DFT results

Co2Ni2Be3Si3 [P-3m1] by r²SCAN → density ρ 5.31 g cm⁻³, ΔE vs. competing phases 81 meV atom⁻¹, E_coh 4.78 eV per atom, electronic density of states at the Fermi level N(EF) 0.46 per eV per atom